DFT results

LuTiNO2 (space group I212121) / r2SCAN+D3(BJ)-ATM / highest Γ-point phonon frequency of the simulation cell 889.5 cm-1
In₂CuLiTe₄ (space group #82) / HISS / highest Γ-point phonon frequency of the simulation cell 339.6 cm-1 / mixing enthalpy with respect to I4̄2d CuInTe₂ and I4̄2d LiInTe₂ 5.066 meV/atom